Calculated properties

Task: estimate the r²SCAN result for Ta3Mo2 in I4/mmm.
Answer: average interband ε₂ between 800 and 2500 nm 29

Task: estimate the r2SCAN+U result for CrNb3(PO4)6 in R3.
Answer: bulk elastic modulus 67 GPa

Q: What does r2SCAN with spin–orbit coupling give for C19H11NO2RuS in P-1?
A: The valence-band spin splitting Δv is 0.00 meV, the spin-splitting parameter α of the valence band is 0.00 eV Å, the conduction-band spin splitting Δc is 0.00 meV and the conduction-band spin-splitting constant α is 0.00 eV Å.

Q: What does r²SCAN give for MnPt8Zn2 in C2/m?
A: The resistivity × MFP, worst axis is 21.0 ×10⁻¹⁶ Ω m².